Compound, Space group, Theory, Shear modulus [GPa], Young's modulus [GPa]
Tl12CuIn13Se26, No. 146, r2SCAN, 17, 46